| Compound | Space group | Functional | Remark | Relative energy vs. the P31c polymorph [meV per atom] |
|---|---|---|---|---|
| gamma-Si3N4 | Fd-3m | TPSS | doubtful: it includes the strain energy of another functional's geometry | 104.9 |